First-principles data

When a Pd dopant on a vanadium site in zircon-type VScO4 (space group I41/amd) (sublattice concentration 1/8) is calculated with DFT-r2SCAN, the total magnetization of the cell is 1 Bohr magnetons and the largest on-site spin moment is 0.307 Bohr magnetons.